Simulation summary

With HSE06, we obtain for AlBiS in Cmc2_1, orthorhombic (biaxially strained by -3% in the (001) plane, cell otherwise fixed) a computed band gap Eg of 0.00 eV.